Computed values

[r²SCAN+rVV10] rubidium yttrium hafnium sulfide (Rb3Y3HfS8) [R-3m]: calculated direct band gap with SOC = 2.26 eV
[r²SCAN+rVV10] lithium yttrium iodide (LiYI4) [P2/m]: calculated direct band gap with SOC = 2.14 eV